Simulation summary

PBEsol+SOC run on HfRhIrZn (#216) finished: plasma frequency = 2.6 eV, Fermi-surface rms of the electron group velocity = 0.62 ×10⁶ m/s, sum of the spin-up and spin-down DOS at the Fermi energy = 0.10 per eV per atom, EPC constant λ = 0.07, electron–phonon transport coupling constant λ_tr = 0.07, λ_tr-weighted median phonon energy = 14 meV
r2SCAN run on LiNdTiO4 (P4/nmm), at 300 K finished: cubic-to-harmonic force ratio in percent at classical thermal displacements = 14, four-phonon scattering as a percentage of all scattering of heat-carrying phonons = 12, percent of lattice heat conduction due to interband phonon tunneling = 13
r2SCAN+rVV10 run on PtTe (#166) finished: mean vibrational wavenumber of the Pt sublattice = 118 1/cm, mean vibrational wavenumber of the Te sublattice = 129 1/cm
r2SCAN run on BaSr₁₁Al₄O₁₆F₄ (#89), at 300 K finished: median free path ℓ of the phonons that carry heat = 3.3 nm, median group velocity of heat-carrying phonons = 2.6 km/s, τ_median of heat-conducting phonons = 1.6 ps
r2SCAN+SOC run on RbAu(SeO₄)₂ (#12), hole-type charge carriers (remark: The holes are so heavy that they may hop rather than move in bands, which the calculation assumes) finished: thermoelectric power (TEP) at 900 K with doping of 1e+18 per cubic centimetre = 801 uV/K, thermoelectric power (TEP) at 900 K with doping of 1e+19 per cubic centimetre = 603 uV/K, thermoelectric power (TEP) at 900 K with doping of 1e+20 per cubic centimetre = 404 uV/K, thermoelectric power (TEP) at 900 K with doping of 1e+21 per cubic centimetre = 199 uV/K
r2SCAN run on InRhF6 (R-3), at 300 K finished: 50% thermal conductivity accumulation frequency = 57 1/cm, 90% thermal conductivity accumulation frequency = 129 1/cm
r2SCAN run on Tl₂Ni₃Se₄ (#69), at 300 K finished: cubic-to-harmonic force ratio in percent at classical thermal displacements = 23, four-phonon scattering as a percentage of all scattering of heat-carrying phonons = 29, percent of lattice heat conduction due to interband phonon tunneling = 17
r2SCAN run on InNb₃O₉ (#4) (remark: signs depend on the cell's orientation) finished: electrooptic constant r52 = -1.37 pm/V, electrooptic constant r41 = -0.81 pm/V
r2SCAN+SOC run on TiPdGe (#62) (remark: The undoped crystal's own electrons and holes change the coefficient by 10 μV/K or more up to 10²⁰ per cm³ at 300 K, up to 10²¹ at 600 K and up to 10²¹ at 900 K, and the second set's often at heavier doping and lower temperature too. Those values hang on the overlap, and on giving electrons and holes the same relaxation time. HSE06 gives these bands no gap) finished: intrinsic conductivity per unit relaxation time (σ/τ) at T = 300 K = 13 ×10¹⁸ per Ω m s, intrinsic conductivity per unit relaxation time (σ/τ) at T = 600 K = 21 ×10¹⁸ per Ω m s, intrinsic conductivity per unit relaxation time (σ/τ) at T = 900 K = 29 ×10¹⁸ per Ω m s
r2SCAN run on Li₇SbO₆ (#146) finished: C11 = 169 GPa, C12 = 60.3 GPa, C13 = 61.9 GPa, C33 = 182 GPa, C44 = 77.0 GPa, C14 = 8.8 GPa
r2SCAN+U and HSE06 run on Sr₂Mn₂O₅ (#55) finished: static relative permittivity = 15.4
r2SCAN+rVV10 and r2SCAN run on GaAl₂Sb₃ (#9) (remark: signs depend on the cell's orientation) finished: e31 coefficient = 0.07 C/m2, e32 coefficient = 0.07 C/m2, e33 coefficient = -0.14 C/m2, e35 coefficient = 0.00 C/m2
r2SCAN run on BaPdSi₃ (#107) finished: a-axis resistivity at 300 K = 21 micro-ohm cm, ρ (I ∥ c) at 300 K = 49 micro-ohm cm
r2SCAN+SOC run on Ca2ZnP2 (Cmc21) finished: thermoelectric power of the undoped crystal at 600 K = -308 uV/K, thermoelectric power of the undoped crystal at 900 K = -230 uV/K
r2SCAN run on Sc3AsO7 (C2221) finished: highest thickness-shear piezoelectric coupling K² = 0.6 %, highest transverse thin-film piezoelectric coefficient e_31,f = 0.55 C/m2, (e_31,f²/ε)_max = 1.5 GPa
r2SCAN and r2SCAN+rVV10 run on Ga₄Sb₃As (#215) finished: ω_LO,max = 247 1/cm